Relaxed structures from a DFT study of an ordered monolayer of the amine C18H39N (R-NH2 → RNH2*, R = octadecyl) on bare Al(111)

They can include metastable forms, forms that only their symmetry keeps from distorting, and reference structures, such as a clean host or a free molecule. Many lattices were held, and may come from another functional. Learned potentials proposed many of the starting structures, and made any amorphous part.

A slab (12 Al, 18 C, 39 H and 1 N atoms), relaxed in rev-vdW-DF2 with the first 6 atoms held:
70
Lattice="-4.2304 -2.4424 0 0 -4.8848 0 0 0 54" pbc="T T F"
Al -2.82 -3.257 1
Al 0 -3.257 1
Al -1.41 -0.814 1
Al -1.41 -4.071 3.303
Al -2.82 -1.628 3.303
Al 0 -1.628 3.303
Al -2.819 -4.857 5.782
Al -4.2 -2.451 5.783
Al -1.427 -2.457 5.765
Al -1.421 -5.698 8.083
Al -0.001 -3.267 8.118
Al -2.796 -3.26 8.373
N -3.049 -3.281 10.518
H -3.991 -2.855 10.562
H -3.151 -4.281 10.753
H -1.893 -1.607 10.955
H -1.166 -3.151 11.425
C -2.117 -2.585 11.428
H -3.625 -6.748 12.793
C -2.64 -2.369 12.846
H -1.476 -5.459 13.117
H -2.817 -3.339 13.349
C -1.68 -1.512 13.672
H -0.703 -2.029 13.754
H -3.175 -5.547 14.984
C -2.191 -6.048 15.069
H -1.044 -4.227 15.251
H -2.374 -2.091 15.645
C -1.233 -5.144 15.843
H -0.25 -0.763 15.935
H -2.721 -4.257 17.142
C -1.734 -4.752 17.233
H -0.592 -2.922 17.369
H -1.911 -5.664 17.836
C -0.772 -3.829 17.979
H -4.018 -6.77 18.07
H -2.242 -2.911 19.278
C -1.26 -3.416 19.368
H -0.103 -1.593 19.487
H -1.443 -4.32 19.979
C -0.285 -2.497 20.1
H -3.534 -5.445 20.188
H -1.748 -1.573 21.403
C -0.765 -2.079 21.49
H -3.832 -2.701 21.601
H -0.947 -2.982 22.105
C -4.02 -3.601 22.219
H -3.04 -4.109 22.313
H -1.258 -5.118 23.511
C -0.273 -0.73 23.604
H -3.356 -6.227 23.698
H -0.449 -1.629 24.227
C -3.535 -2.238 24.324
H -2.55 -2.736 24.422
H -0.774 -3.747 25.611
C -4.019 -6.687 25.707
H -2.877 -4.853 25.8
H -4.197 -2.698 26.332
C -3.047 -5.754 26.423
H -2.06 -1.366 26.503
H -0.264 -2.385 27.743
C -3.509 -5.328 27.816
H -2.371 -3.495 27.9
H -3.673 -6.227 28.441
C -2.523 -4.398 28.52
H -1.537 -4.895 28.576
C -2.972 -3.992 29.923
H -3.948 -3.477 29.895
H -2.248 -3.31 30.398
H -3.082 -4.874 30.575

A slab (12 Al, 18 C, 39 H and 1 N atoms), relaxed in rev-vdW-DF2 with the first 6 atoms held:
70
Lattice="-4.2304 -2.4424 0 0 -4.8848 0 0 0 54" pbc="T T F"
Al -2.82 -3.257 1
Al 0 -3.257 1
Al -1.41 -0.814 1
Al -1.41 -4.071 3.303
Al -2.82 -1.628 3.303
Al 0 -1.628 3.303
Al -4.226 -7.294 5.784
Al -2.841 -4.89 5.761
Al -1.386 -2.454 5.779
Al -2.834 -3.254 8.111
Al -1.42 -0.826 8.077
Al -4.227 -5.68 8.359
H -0.239 -4.472 10.548
N -0.132 -3.443 10.502
H -1.043 -3.027 10.75
H -2.328 -5.716 10.896
C -3.278 -5.434 11.394
H -3.299 -4.328 11.409
H -3.372 -2.237 12.733
C -3.315 -6.017 12.803
H -1.172 -1.029 13.011
H -4.229 -5.694 13.338
C -2.069 -5.629 13.598
H -2.023 -4.526 13.697
H -2.047 -2.486 14.88
C -1.982 -1.385 14.982
H -4.057 -3.753 15.099
H -2.858 -5.971 15.589
C -0.697 -1.023 15.722
H -0.635 -4.806 15.83
H -0.631 -2.776 16.99
C -0.569 -1.675 17.097
H -2.64 -4.038 17.182
H -1.433 -1.385 17.726
C -3.503 -3.753 17.816
H -3.443 -2.652 17.925
H -3.417 -5.506 19.082
C -3.359 -4.405 19.19
H -1.199 -4.32 19.266
H -4.22 -4.121 19.825
C -2.06 -4.036 19.902
H -2.003 -2.934 20.009
H -1.969 -5.787 21.172
C -1.912 -4.685 21.277
H -3.982 -7.043 21.354
H -2.773 -4.4 21.913
C -0.613 -4.313 21.988
H -0.556 -3.211 22.091
H -0.526 -1.174 23.264
C -0.468 -4.957 23.366
H -2.539 -2.433 23.451
H -1.331 -4.669 23.998
C -3.402 -2.143 24.081
H -3.344 -5.926 24.18
H -3.323 -3.886 25.363
C -3.264 -2.784 25.461
H -1.105 -2.707 25.553
H -4.129 -2.492 26.089
C -1.97 -2.409 26.178
H -1.909 -1.306 26.266
H -1.898 -4.137 27.483
H -3.906 -5.415 27.647
C -1.832 -3.034 27.566
H -2.69 -2.727 28.195
C -0.532 -2.658 28.272
H -0.464 -1.557 28.341
H -0.461 -4.368 29.628
C -0.407 -3.266 29.668
H -3.682 -5.437 30.146
H -1.222 -2.921 30.325

A slab (12 Al, 18 C, 39 H and 1 N atoms), relaxed in rev-vdW-DF2 with the first 6 atoms held:
70
Lattice="-4.2304 -2.4424 0 0 -4.8848 0 0 0 54" pbc="T T F"
Al -2.82 -3.257 1
Al 0 -3.257 1
Al -1.41 -0.814 1
Al -1.41 -4.071 3.303
Al -2.82 -1.628 3.303
Al 0 -1.628 3.303
Al -2.846 -4.891 5.77
Al 0 -4.852 5.76
Al -1.392 -2.455 5.768
Al -1.419 -5.694 8.068
Al -2.813 -3.25 8.102
Al -4.214 -5.666 8.349
N -0.084 -3.433 10.499
H -0.928 -4.029 10.558
H -3.499 -6.457 10.744
H -0.951 -1.582 10.879
H -3.48 -4.153 11.343
C -0.215 -2.25 11.371
H -1.588 -3.142 12.776
C -0.657 -2.541 12.802
H -1.62 -5.508 12.99
H -4.134 -5.603 13.327
H -4.206 -3.103 13.632
C -0.914 -1.247 13.573
H -2.401 -2.061 14.915
C -1.477 -1.454 14.978
H -2.483 -4.431 15.072
H -0.766 -2.05 15.583
C -1.786 -5.027 15.694
H -0.86 -4.424 15.768
H -3.312 -5.814 17.012
C -2.387 -5.21 17.087
H -3.395 -3.298 17.159
H -1.692 -5.802 17.714
C -2.702 -3.891 17.788
H -1.776 -3.287 17.864
H -0.004 -2.228 19.105
C -3.307 -4.068 19.18
H -0.084 -4.599 19.253
H -2.615 -4.662 19.809
C -3.62 -2.749 19.881
H -2.694 -2.146 19.954
H -0.919 -1.086 21.2
H -0.992 -3.453 21.346
C -4.222 -2.927 21.274
H -3.529 -3.52 21.901
C -0.304 -4.05 21.976
H -3.606 -5.893 22.057
H -1.839 -4.833 23.285
C -0.913 -4.23 23.365
H -1.923 -2.319 23.44
H -0.224 -4.824 23.996
C -1.23 -2.912 24.068
H -0.305 -2.308 24.145
H -2.761 -3.695 25.382
H -2.838 -6.067 25.542
C -1.833 -3.095 25.46
H -1.141 -3.692 26.084
C -2.142 -1.777 26.165
H -1.214 -1.176 26.234
H -3.665 -2.548 27.5
H -3.732 -4.921 27.638
C -2.734 -1.95 27.564
H -2.038 -2.542 28.189
C -3.032 -5.509 28.26
H -2.101 -4.914 28.311
H -0.326 -3.801 29.642
C -3.608 -5.679 29.665
H -3.809 -4.707 30.142
H -2.91 -6.235 30.314

A slab (28 Al, 36 C, 78 H and 2 N atoms), relaxed in rev-vdW-DF2 with the first 14 atoms held:
144
Lattice="-9.8709 -2.4424 0 0 -4.8848 0 0 0 54" pbc="T T F"
Al -7.051 -5.699 1
Al -4.23 -5.699 1
Al -8.461 -3.257 1
Al -5.641 -3.257 1
Al -2.82 -3.257 1
Al 0 -3.257 1
Al -1.41 -0.814 1
Al -8.461 -6.513 3.303
Al -7.051 -4.071 3.303
Al -4.23 -4.071 3.303
Al -1.41 -4.071 3.303
Al -5.641 -1.628 3.303
Al -2.82 -1.628 3.303
Al 0 -1.628 3.303
Al -8.449 -4.903 5.638
Al -2.838 -4.874 5.624
Al -1.435 -2.462 5.628
Al -0.002 -0.02 5.64
Al -5.671 -4.905 5.656
Al -4.222 -2.465 5.655
Al -7.048 -2.426 5.673
Al -1.436 -0.837 7.94
Al -4.28 -5.72 7.974
Al -8.482 -3.283 7.982
Al -5.659 -3.292 8.012
Al -0.023 -3.302 7.981
Al -2.824 -3.328 8.183
Al -7.115 -5.676 8.295
N -2.749 -3.025 10.29
N -7.14 -6.04 10.428
H -1.857 -2.514 10.401
H -3.51 -2.333 10.395
H -6.365 -1.841 10.439
H -8.009 -6.58 10.561
H -2.043 -4.817 11.091
H -3.812 -4.633 11.09
H -6.35 -4.209 11.083
H -8.808 -3.924 11.195
C -2.863 -4.103 11.293
C -6.968 -5.028 11.5
C -8.3 -4.484 12.006
H -6.41 -5.47 12.348
H -8.968 -5.333 12.258
H -4.006 -1.807 12.427
C -2.803 -3.593 12.732
H -1.843 -3.06 12.881
H -4.919 -3.209 13.001
H -7.414 -2.78 13.013
H -9.846 -7.214 13.094
C -3.959 -2.669 13.122
C -8.107 -3.613 13.249
H -2.781 -4.461 13.418
C -9.401 -3.034 13.822
H -0.274 -1.403 13.948
H -7.602 -4.212 14.033
H -4.99 -5.219 14.24
C -3.842 -2.141 14.551
H -2.871 -1.622 14.668
H -5.946 -1.705 14.817
C -4.972 -6.075 14.942
H -0.826 -3.243 15.037
H -8.362 -6.484 15.069
C -9.184 -2.338 15.169
H -3.813 -2.992 15.258
H -1.413 -4.764 15.713
C -0.549 -4.069 15.718
H -8.829 -3.086 15.906
H -6.006 -3.743 16.054
C -4.857 -5.552 16.372
H -3.882 -5.04 16.498
H -6.959 -5.113 16.635
C -5.986 -4.597 16.759
H -1.646 -1.79 16.917
C -0.359 -3.513 17.131
H -4.839 -1.521 17.077
H -9.302 -5.35 17.165
H -2.475 -3.232 17.509
C -1.533 -2.653 17.601
H -0.2 -4.349 17.839
H -7.029 -2.268 17.888
C -5.87 -4.074 18.19
H -4.897 -3.558 18.313
H -7.974 -3.645 18.463
C -7.001 -3.127 18.587
H -2.576 -5.236 18.768
H -5.844 -4.93 18.892
C -1.395 -2.144 19.036
H -0.432 -1.607 19.145
H -3.504 -1.747 19.326
C -2.538 -1.219 19.456
H -8.042 -5.693 19.733
H -1.339 -3.005 19.73
C -6.882 -2.614 20.021
H -5.909 -2.098 20.146
H -8.985 -7.073 20.302
C -8.013 -6.555 20.428
H -3.582 -3.793 20.62
H -6.852 -3.475 20.717
C -2.426 -0.72 20.896
H -1.455 -5.088 21.031
H -4.532 -5.178 21.167
C -3.559 -4.663 21.305
H -9.047 -4.239 21.577
H -2.4 -1.586 21.585
C -7.895 -6.049 21.865
H -6.922 -5.534 21.994
H -0.127 -3.177 22.128
C -9.026 -5.105 22.267
H -4.602 -2.358 22.495
H -7.869 -2.027 22.558
C -3.447 -4.174 22.748
H -2.473 -3.663 22.886
H -5.549 -3.746 23.037
C -4.575 -3.234 23.172
H -3.423 -5.047 23.428
H -0.193 -0.345 23.408
C -8.926 -4.603 23.707
H -7.954 -4.09 23.851
H -1.162 -1.728 23.919
C -0.194 -1.217 24.091
H -5.625 -5.833 24.384
H -8.912 -5.468 24.399
C -4.453 -2.757 24.62
H -3.482 -2.24 24.754
H -6.556 -2.348 24.924
C -5.586 -1.828 25.056
H -1.27 -3.799 25.223
H -4.419 -3.634 25.294
C -0.137 -0.728 25.538
H -2.248 -5.189 25.689
H -9.044 -2.656 25.718
C -1.291 -4.675 25.897
H -0.146 -1.599 26.222
H -6.69 -4.446 26.292
C -5.462 -1.355 26.505
H -4.502 -5.705 26.632
H -7.581 -5.87 26.871
C -6.618 -5.337 26.938
H -5.409 -2.237 27.171
C -1.267 -4.211 27.351
H -0.33 -3.678 27.584
H -2.104 -3.529 27.573
H -1.339 -5.067 28.041
H -6.498 -4.992 27.977

A slab (28 Al, 36 C, 78 H and 2 N atoms), relaxed in rev-vdW-DF2 with the first 14 atoms held:
144
Lattice="-9.8709 -2.4424 0 0 -4.8848 0 0 0 54" pbc="T T F"
Al -7.051 -5.699 1
Al -4.23 -5.699 1
Al -8.461 -3.257 1
Al -5.641 -3.257 1
Al -2.82 -3.257 1
Al 0 -3.257 1
Al -1.41 -0.814 1
Al -8.461 -6.513 3.303
Al -7.051 -4.071 3.303
Al -4.23 -4.071 3.303
Al -1.41 -4.071 3.303
Al -5.641 -1.628 3.303
Al -2.82 -1.628 3.303
Al 0 -1.628 3.303
Al -8.477 -4.891 5.649
Al -5.628 -4.903 5.629
Al -2.849 -4.899 5.633
Al -0.016 -4.883 5.643
Al -7.066 -2.455 5.627
Al -4.237 -2.42 5.642
Al -1.417 -2.458 5.655
Al -5.663 -3.28 7.94
Al -7.075 -5.738 7.977
Al -8.503 -3.287 8.017
Al -2.848 -3.275 7.993
Al -1.437 -0.842 7.987
Al -0.021 -3.289 8.079
Al -4.239 -5.714 8.324
N -4.402 -5.748 10.409
H -7.189 -4.198 10.586
H -4.908 -1.741 10.613
H -5.047 -4.973 10.658
H -2.677 -4.708 10.993
H -2.516 -1.59 11.01
H -7.767 -2.055 11.1
C -3.194 -5.643 11.275
N -6.792 -3.859 11.478
H -9.536 -3.709 11.784
C -7.615 -2.734 11.96
H -6.854 -4.643 12.139
C -8.975 -3.134 12.548
H -4.722 -2.599 12.546
H -9.565 -7.101 12.744
H -7.039 -2.176 12.727
C -3.558 -5.653 12.756
H -4.349 -4.901 12.919
H -2.686 -5.313 13.345
C -4.03 -2.128 13.273
H -3.162 -2.81 13.35
H -0.842 -2.582 13.631
H -8.211 -4.835 13.672
C -8.853 -3.945 13.84
H -5.856 -3.865 14.425
C -0.317 -1.986 14.404
H -5.609 -6.232 14.52
H -8.331 -3.336 14.605
C -4.74 -2.027 14.624
H -0.966 -1.112 14.612
C -5.219 -3.364 15.18
H -4.352 -4.032 15.337
H -4.07 -1.54 15.36
H -9.373 -6.122 15.48
H -2.002 -3.947 15.46
C -0.17 -2.817 15.679
C -1.502 -3.326 16.229
H -7.076 -5.099 16.296
H -6.881 -2.58 16.323
H -2.176 -2.465 16.409
H -9.533 -4.652 16.454
C -6.002 -3.234 16.485
C -6.464 -4.572 17.053
H -5.584 -5.217 17.233
H -5.377 -2.712 17.237
H -3.177 -5.292 17.293
H -0.681 -4.989 17.351
C -1.365 -4.132 17.521
C -2.699 -4.647 18.058
H -8.301 -6.328 18.18
H -8.154 -3.804 18.168
H -3.389 -3.792 18.205
C -7.264 -4.439 18.347
H -0.879 -3.503 18.293
C -7.706 -5.777 18.934
H -6.816 -6.402 19.13
H -6.658 -3.894 19.097
H -4.371 -1.721 19.137
H -1.88 -1.392 19.226
C -2.575 -5.423 19.368
C -3.912 -1.056 19.896
H -4.612 -5.091 20.018
H -9.418 -5.02 20.022
H -2.107 -4.774 20.134
H -9.528 -2.658 20.078
C -8.519 -5.638 20.219
C -8.944 -6.972 20.825
H -7.928 -5.069 20.965
H -5.568 -3.023 20.981
H -8.045 -2.697 21.034
H -3.083 -2.652 21.102
C -3.794 -1.809 21.221
C -5.128 -2.345 21.739
H -5.844 -1.506 21.849
H -0.795 -3.773 21.897
H -0.889 -1.408 21.989
H -3.349 -1.139 21.983
C -9.762 -6.822 22.105
C -0.308 -0.824 22.728
H -9.179 -6.238 22.844
H -6.748 -4.346 22.829
H -9.277 -3.869 22.944
H -4.274 -3.913 22.961
C -5.006 -3.086 23.069
C -6.329 -3.652 23.584
H -7.066 -2.83 23.684
H -2.033 -4.947 23.791
H -4.58 -2.402 23.83
H -2.118 -2.578 23.907
C -1.127 -0.662 24.007
C -1.538 -1.988 24.642
H -7.888 -5.705 24.706
H -0.547 -4.953 24.739
H -5.435 -5.183 24.823
C -6.19 -4.377 24.921
H -0.634 -2.586 24.859
C -7.496 -4.976 25.443
H -8.262 -4.179 25.52
H -5.788 -3.675 25.676
H -3.256 -1.214 25.71
H -3.355 -3.735 25.772
C -2.359 -1.829 25.921
C -2.794 -3.16 26.53
H -9.023 -7.041 26.627
H -6.568 -6.451 26.717
H -1.774 -1.257 26.668
C -7.34 -5.663 26.8
H -1.898 -3.762 26.762
C -8.64 -6.273 27.321
H -9.423 -5.504 27.429
H -6.951 -4.931 27.532
H -4.551 -2.405 27.582
C -3.644 -3 27.788
H -3.967 -3.975 28.188
H -8.5 -6.75 28.304
H -3.086 -2.479 28.583

A slab (28 Al, 36 C, 78 H and 2 N atoms), relaxed in rev-vdW-DF2 with the first 14 atoms held:
144
Lattice="-9.8709 -2.4424 0 0 -4.8848 0 0 0 54" pbc="T T F"
Al -7.051 -5.699 1
Al -4.23 -5.699 1
Al -8.461 -3.257 1
Al -5.641 -3.257 1
Al -2.82 -3.257 1
Al 0 -3.257 1
Al -1.41 -0.814 1
Al -8.461 -6.513 3.303
Al -7.051 -4.071 3.303
Al -4.23 -4.071 3.303
Al -1.41 -4.071 3.303
Al -5.641 -1.628 3.303
Al -2.82 -1.628 3.303
Al 0 -1.628 3.303
Al -2.835 -4.903 5.625
Al -1.397 -2.458 5.641
Al -4.248 -2.426 5.614
Al -8.457 -4.876 5.67
Al -5.63 -4.907 5.655
Al -9.853 -2.461 5.655
Al -7.082 -2.463 5.65
Al -2.844 -3.262 7.913
Al -7.075 -5.728 8.01
Al -5.68 -3.253 7.963
Al -0.019 -3.281 8.016
Al -1.411 -0.848 7.992
Al -4.222 -5.746 8.166
Al -8.483 -3.336 8.345
N -4.216 -5.375 10.273
H -4.962 -4.657 10.289
H -9.349 -7.119 10.401
H -3.324 -4.877 10.417
N -8.609 -2.954 10.502
H -7.738 -2.438 10.696
H -2.782 -2.831 10.873
H -5.182 -2.224 10.937
H -9.661 -4.621 11.226
C -4.434 -1.502 11.326
H -7.315 -5.291 11.453
C -8.941 -3.877 11.618
C -3.158 -2.228 11.723
H -2.36 -1.492 11.933
H -4.864 -5.908 12.223
C -7.711 -4.572 12.196
H -6.906 -3.824 12.351
H -9.451 -3.317 12.428
H -1.866 -4.578 12.674
H -4.233 -3.792 12.769
C -3.404 -3.081 12.964
H -8.869 -5.954 13.405
C -2.184 -3.855 13.449
H -6.567 -1.976 13.45
C -8.017 -5.258 13.533
H -1.332 -3.16 13.573
H -3.761 -2.428 13.784
C -6.83 -6.022 14.123
H -5.941 -5.359 14.14
H -8.357 -4.492 14.258
H -1.109 -1.362 14.515
H -3.358 -5.2 14.676
C -2.449 -4.571 14.771
C -1.288 -0.552 15.247
H -0.359 -4.833 15.258
H -5.774 -3.411 15.338
C -7.062 -6.57 15.533
H -2.688 -3.816 15.546
H -7.994 -2.284 15.551
C -5.899 -2.551 16.026
H -4.956 -1.972 15.954
H -7.227 -5.729 16.235
H -0.308 -2.93 16.355
H -2.472 -1.707 16.646
C -1.511 -1.155 16.633
H -9.287 -3.99 16.996
C -0.383 -2.087 17.068
H -4.865 -4.855 17.191
H -1.624 -5.223 17.372
H -7.023 -3.611 17.546
C -6.06 -3.07 17.456
H -3.955 -3.461 17.78
C -4.92 -3.995 17.888
H -9.255 -6.874 18.196
H -6.13 -2.214 18.155
C -0.548 -2.629 18.485
H -1.521 -3.153 18.57
H -8.32 -5.498 18.787
C -9.293 -6.018 18.898
H -3.89 -1.433 19.036
H -0.601 -1.784 19.199
C -5.051 -4.511 19.321
H -6.023 -5.032 19.438
H -2.947 -4.938 19.608
C -3.92 -5.456 19.732
H -5.087 -3.653 20.02
H -8.266 -3.458 20.042
C -9.425 -6.536 20.328
H -0.527 -4.611 20.445
H -7.322 -2.078 20.609
C -8.295 -2.595 20.736
H -2.887 -2.895 20.887
H -9.458 -5.678 21.028
C -4.039 -1.08 21.169
H -5.013 -1.594 21.297
H -1.936 -1.516 21.446
C -2.91 -2.029 21.577
H -4.063 -5.103 21.863
H -7.257 -4.91 21.903
C -8.416 -3.099 22.173
H -9.389 -3.615 22.299
H -6.314 -3.523 22.456
C -7.286 -4.039 22.588
H -1.869 -4.34 22.754
H -8.447 -2.233 22.863
C -3.027 -2.527 23.019
H -3.999 -3.042 23.151
H -0.923 -2.952 23.298
C -1.895 -3.467 23.436
H -3.054 -1.658 23.705
H -6.248 -6.339 23.789
C -7.41 -4.527 24.03
H -8.382 -5.043 24.158
H -5.308 -4.945 24.328
C -6.28 -5.46 24.463
H -0.837 -0.873 24.631
H -7.446 -3.653 24.709
C -2.008 -3.951 24.881
H -2.976 -4.473 25.019
H -9.772 -6.801 25.16
C -0.869 -4.879 25.305
H -2.04 -3.077 25.56
H -5.207 -2.863 25.684
C -6.404 -5.934 25.911
H -7.373 -6.452 26.039
C -5.263 -1.974 26.335
H -4.291 -1.457 26.266
H -9.624 -4.706 26.525
H -6.441 -5.055 26.58
C -0.975 -0.468 26.755
H -1.934 -1.001 26.893
H -8.724 -3.287 27.101
C -9.688 -3.816 27.174
H -1.019 -4.472 27.422
H -5.383 -2.323 27.373
H -9.8 -4.164 28.213

A slab (16 Al, 18 C, 39 H and 1 N atoms), relaxed in rev-vdW-DF2 with the first 8 atoms held:
74
Lattice="-5.6405 0 0 0 -4.8848 0 0 0 54" pbc="T T F"
Al -2.82 -3.257 1
Al 0 -3.257 1
Al -4.23 -0.814 1
Al -1.41 -0.814 1
Al -4.23 -4.071 3.303
Al -1.41 -4.071 3.303
Al -2.82 -1.628 3.303
Al 0 -1.628 3.303
Al -2.826 -4.852 5.7
Al -4.203 -2.443 5.693
Al -1.421 -2.445 5.674
Al -5.636 -0.003 5.68
Al -5.639 -3.275 7.979
Al -4.237 -0.822 8.019
Al -1.434 -0.829 7.987
Al -2.779 -3.276 8.25
N -3.067 -3.236 10.357
H -3.846 -2.555 10.373
H -3.475 -4.156 10.589
H -1.355 -2.112 10.83
H -0.713 -4.528 10.924
C -2.011 -2.85 11.329
C -1.198 -4.048 11.799
H -1.876 -4.804 12.241
H -2.474 -2.352 12.204
H -5.119 -2.875 12.388
H -4.431 -0.411 12.512
C -0.149 -3.639 12.831
C -4.956 -4.806 13.359
H -0.648 -3.138 13.685
H -5.631 -0.693 13.778
H -3.263 -3.618 14.001
H -2.583 -1.163 14.164
C -3.943 -4.383 14.423
C -3.116 -0.652 14.99
H -4.481 -3.881 15.253
H -3.792 -1.41 15.429
H -1.433 -4.322 15.603
H -0.72 -1.849 15.771
C -2.1 -0.204 16.041
C -1.255 -1.348 16.603
H -2.633 -4.585 16.872
H -1.922 -2.117 17.039
H -5.211 -0.135 17.22
H -4.51 -2.552 17.389
C -0.241 -0.901 17.656
C -5.043 -2.048 18.22
H -0.776 -0.397 18.486
H -0.072 -2.812 18.658
H -3.363 -0.828 18.837
H -2.638 -3.237 18.999
C -4.027 -1.6 19.272
C -3.179 -2.742 19.831
H -4.562 -1.102 20.106
H -3.843 -3.516 20.262
H -1.505 -1.52 20.457
H -0.764 -3.915 20.64
C -2.173 -2.29 20.889
C -1.327 -3.429 21.462
H -2.716 -1.789 21.715
H -1.994 -4.209 21.876
H -5.339 -2.172 22.125
H -4.553 -4.567 22.284
C -0.348 -2.966 22.541
C -5.115 -4.085 23.109
H -0.913 -2.492 23.367
H -0.118 -4.874 23.541
H -3.486 -2.809 23.732
H -2.662 -0.312 23.955
C -4.129 -3.594 24.17
C -3.257 -4.709 24.746
H -4.693 -3.105 24.987
H -3.874 -0.605 25.221
H -2.556 -4.325 25.504

A slab (16 Al, 18 C, 39 H and 1 N atoms), relaxed in rev-vdW-DF2 with the first 8 atoms held:
74
Lattice="2.8203 4.8848 0 -2.8203 4.8848 0 0 0 54" pbc="T T F"
Al 0 1.628 1
Al -1.41 4.071 1
Al 1.41 4.071 1
Al 0 6.513 1
Al 0 3.257 3.303
Al -1.41 5.699 3.303
Al 1.41 5.699 3.303
Al 0 8.141 3.303
Al -0.002 0.014 5.697
Al -1.397 2.441 5.7
Al 1.405 2.447 5.685
Al -0.006 4.887 5.695
Al -0.016 6.508 8.036
Al -1.427 4.073 8.067
Al 1.387 4.073 8.061
Al 0.023 1.626 8.355
N -0.302 1.639 10.469
H -1.164 2.21 10.475
H 2.23 5.559 10.696
H 1.229 2.982 10.974
H -0.606 5.579 11.054
C 0.676 2.155 11.461
C -1.174 5.961 11.926
H 0.141 2.576 12.333
H -1.745 5.098 12.327
H 0.377 7.321 12.585
H 1.333 4.996 12.78
C -0.227 6.489 13.005
C 0.704 5.423 13.586
H -0.82 6.935 13.828
H 0.094 4.579 13.968
H -0.634 1.926 14.343
H -2.462 4.489 14.476
C 1.595 5.949 14.713
C 2.546 4.898 15.288
H 0.956 6.349 15.524
H 1.956 4.041 15.672
H -1.616 6.3 16.022
H -0.595 4 16.165
C -2.198 5.437 16.405
C -1.236 4.395 16.977
H -0.01 0.956 17.22
H -1.817 3.527 17.352
H 0.219 5.809 17.734
H 1.271 3.522 17.855
C -0.353 4.934 18.103
C 0.62 3.899 18.669
H -0.995 5.319 18.92
H 0.05 3.019 19.03
H 2.049 5.327 19.449
H 0.313 7.935 19.543
C 1.491 4.439 19.805
C -0.342 8.296 20.361
H 0.84 4.803 20.624
H -0.901 7.406 20.714
H -1.74 4.842 21.149
H -0.651 2.569 21.247
C 0.521 8.837 21.501
C -1.314 2.925 22.061
H -0.135 9.199 22.317
H 0.947 6.917 22.405
H 1.179 2.072 22.95
H 0.096 4.357 22.863
C -0.46 3.463 23.209
C 0.528 2.439 23.767
H -1.121 3.817 24.024
H -0.029 1.552 24.13
H 1.956 3.868 24.536
H 0.226 6.455 24.65
C 1.4 2.983 24.9
C -0.439 6.831 25.446
H 0.75 3.349 25.716
H -0.974 5.963 25.864
H 0.196 7.25 26.243

A slab (16 Al, 18 C, 39 H and 1 N atoms), relaxed in rev-vdW-DF2 with the first 8 atoms held:
74
Lattice="-5.6405 0 0 0 -4.8848 0 0 0 54" pbc="T T F"
Al -2.82 -3.257 1
Al 0 -3.257 1
Al -4.23 -0.814 1
Al -1.41 -0.814 1
Al -4.23 -4.071 3.303
Al -1.41 -4.071 3.303
Al -2.82 -1.628 3.303
Al 0 -1.628 3.303
Al -2.805 -4.873 5.664
Al -0.022 -4.867 5.68
Al -4.23 -2.433 5.673
Al -1.398 -2.391 5.702
Al -5.636 -3.255 8.016
Al -2.802 -3.243 7.978
Al -4.243 -0.819 7.969
Al -1.459 -0.791 8.244
H -0.443 -1.597 10.376
N -1.191 -0.88 10.369
H -0.743 -4.871 10.624
H -2.925 -1.971 10.826
H -3.547 -4.446 10.893
C -2.264 -1.24 11.33
C -3.067 -0.027 11.777
H -2.384 -4.153 12.206
H -1.822 -1.739 12.215
H -4.802 -1.17 12.384
H -5.455 -3.621 12.489
C -4.12 -0.412 12.817
C -4.936 -4.115 13.338
H -3.624 -0.912 13.674
H -4.252 -3.352 13.756
H -1.002 -0.399 13.979
H -1.659 -2.85 14.142
C -0.314 -4.526 14.402
C -1.131 -3.366 14.969
H -5.423 -0.15 15.231
H -0.448 -2.613 15.407
H -2.83 -4.56 15.576
H -3.506 -2.137 15.763
C -2.151 -3.805 16.019
C -2.979 -2.654 16.59
H -1.624 -4.322 16.846
H -2.302 -1.899 17.035
H -4.675 -3.857 17.192
H -5.36 -1.436 17.382
C -4 -3.101 17.637
C -4.831 -1.952 18.209
H -3.472 -3.617 18.464
H -4.156 -1.196 18.653
H -0.882 -3.161 18.813
H -1.579 -0.743 19.004
C -0.209 -2.401 19.256
C -1.044 -1.256 19.829
H -5.319 -2.914 20.083
H -0.371 -0.496 20.269
H -2.727 -2.472 20.443
H -3.445 -0.068 20.639
C -2.055 -1.709 20.882
C -2.893 -0.568 21.461
H -1.517 -2.22 21.704
H -2.223 -4.683 21.886
H -4.543 -1.812 22.099
H -5.295 -4.29 22.273
C -3.887 -1.03 22.527
C -4.751 -4.791 23.1
H -3.334 -1.519 23.353
H -4.102 -4.015 23.549
H -0.759 -1.171 23.686
H -1.556 -3.654 23.913
C -0.118 -0.394 24.141
C -0.989 -4.162 24.712
H -5.213 -0.895 24.962
H -0.377 -3.399 25.217
H -1.717 -4.547 25.443
